## free-standing (100) slab of antipolar orthorhombic (Pbca) HfO2 with 6 cation layers, indexed on a 10.0 × 5.2 × 5.0 Å cell, with 4 H2O taken up on each face per 26 Å² cell
r2SCAN on r2SCAN+rVV10 geometries results
remark: the same calculation in r2SCAN+rVV10 missed its lab check; the bare film is only metastable
average adsorption energy E_ads per H2O molecule, referenced to the clean slab (negative if favourable): -1.238 eV

## diamond (carbon), S at a substitutional site, charge +1, spin 1/2, about C3v symmetry, nucleus: C with 4 C at 1.54 to 1.56 Å, 2.94 Å from the atom with the most spin, mean of 3 alike
DD-PBE0 on HSE06 geometries results
isotropic ¹³C hyperfine coupling constant: 28.6 MHz
anisotropic ¹³C HFC A_aniso (A∥ = A_iso + 2A_aniso): 0.89 MHz
site spin magnetisation (Voronoi-cell integration): 0.007 electrons

## a-GaZnO (Ga:Zn = 2:1), O atom (bonded to 2 Ga and 1 Zn; 3.47 Å from the defect) at an O vacancy (charge +2; the missing O was bonded to 2 Ga and 1 Zn; nearest metals Ga at 2.0 Å, Ga at 2.3 Å, Zn at 2.5 Å, Ga at 3.1 Å and Ga at 3.4 Å)
LAK on r2SCAN geometries results
remark: such values missed their lab check; a learned potential made the glass; includes a lasting rearrangement of the glass
C_Q(¹⁷O): -4.07 MHz

## bare Mo(110) slab, C atom (bonded to H and 2 C, and to 2 Mo of the surface; one of 3 alike) of intact adsorbed MgCp2, coverage 0.89 per nm²
r2SCAN ΔSCF on r2SCAN+rVV10 geometries results
remark: not checked against measurements; partly dissociated, with a bond stretched by over 18%
core-level C 1s binding-energy shift (relative to C bonded to H, 2 C and Mg in gaseous MgCp2, after adding the adsorbate-free surface's work function): -1.23 eV
initial-state part of the C 1s shift (relative to C bonded to H, 2 C and Mg in gaseous MgCp2, after adding the adsorbate-free surface's work function): 1.70 eV
final-state (screening) part of the C 1s shift (relative to C bonded to H, 2 C and Mg in gaseous MgCp2, after adding the adsorbate-free surface's work function): -2.93 eV

## reaction Al(CH3CH(CH2)CH3)3* → Al(CH3CH(CH2)CH3)2* + CH3CH(CH2)CH3* on Al-terminated θ-CuAl2(001) precovered with 1.6 hfac per nm², 1.83 nm² cell, hfac: hexafluoroacetylacetonate
r2SCAN+rVV10//rev-vdW-DF2 results
remark: the same calculation in rev-vdW-DF2 missed its lab check on clean surfaces' barriers; the surface itself rearranges; it may split as it lands; the barrier may be far too high, as the top wasn't joined to the reactant; no saddle, as the path falls straight to the products
maximum energy along the proposed reaction path, relative to the adsorbed reactant: 0.03 eV

## Ge adatom on Ni(111)
transition-state theory on r2SCAN+rVV10 with RPBE's prefactor results
remark: this method missed its lab check on barriers; only a scale, as the barrier is under 3 kT
per-path rate constant for hopping in the lowest-barrier direction at 250 °C: 1.5e+11 s⁻¹
per-path rate constant for hopping in the lowest-barrier direction at 400 °C: 2.7e+11 s⁻¹

## interstitial H near the interface of HfO2 on GaAs(110), 6.2 Å into the GaAs from interface 2, the lower (110) face of GaAs against HfO2, bonded to 1 As + 1 Ga at charge +1, bonded to 1 Ga at charge -1
HSE06 results
remark: one site in one model; this method missed its lab check
isotropic 75As hyperfine splitting constant of the atom bearing the most spin density, in the 0 charge state: 242.7 MHz

## OH-terminated α-quartz SiO2(0001) with 9.7 geminal OH groups per nm², ordered monolayer of the aminosilane C10H12F5NSi (O-H* + R-SiMe2(NMe2) → O-SiMe2R* + HNMe2, R = pentafluorophenyl), 2.44 molecules per nm², 2 per cell
rev-vdW-DF2 results
remark: this kind of calculation missed its lab check
d_SAM (top uncoated-surface atom to top adsorbate atom, excl. H): 6.5 angstrom

## [Pt(C3H4N2)2(H2O)2]2+ cation in aqueous media, square planar, singlet, ligand bound by 2 ring N, protonated at ring N ×2; ligand, in any protonation state: imidazole
ωB97M-V/SMD//B3LYP-D4 with no outer waters results
highest occupied orbital eigenvalue ε_H: -9.445 eV
ε_LUMO (orbital may be diffuse): 0.453 eV
solvation energy from a continuum solvent model: -746.8 kJ/mol
dipole moment in the center-of-mass frame: 1.84 D

## corundum (alumina), Mg–C complex (Mg_Al–C_O), charge 0, spin 1/2, about C1 symmetry, nucleus: C with 1 O at 1.57 Å and 3 Al at 1.94 to 2.05 Å, part of the defect and with the most spin
DD-PBE0 on HSE06 geometries results
isotropic ¹³C hyperfine coupling constant: 69.6 MHz
anisotropic ¹³C HFC A_aniso (A∥ = A_iso + 2A_aniso): 73.5 MHz
site spin magnetisation (Voronoi-cell integration): 0.713 electrons

## rutile GeO2 (P42/mnm), interstitial H, charge +1, no free-carrier scattering, 1e20 defects/cm³
HSE06 (partly with r2SCAN force constants) + T-matrix and Boltzmann transport results
remark: the same calculation in r2SCAN missed its lab check on dopants that give free carriers; the defect's scattering is probably a little low
phonon thermal conductivity normal to the c-axis at 300 K: 40.1 W m-1 K-1
phonon thermal conductivity parallel to the c-axis at T = 300 K: 65.0 W m-1 K-1

## clean AlN(10-10), reaction PH3(g) → PH2* + H* (dissociative adsorption; PH2 goes to the Al atom and H to the N atom) at two bonded surface atoms (bare Al and bare N), 1.23 nm² cell
HSE06-D3(BJ)//r2SCAN+rVV10 results
remark: its k-points omit Γ, so the gap may be too wide
calculated thin-slab band gap including surface states before the reaction: 4.16 eV
E_HOMO (slab, vs. vacuum, before reaction): -6.33 eV
slab LUMO energy relative to vacuum before the reaction step: -2.16 eV
calculated HOMO–LUMO gap of the thin slab at the TS (including surface states): 3.85 eV
calculated E_gap (thin slab, incl. surface states, products adsorbed): 3.78 eV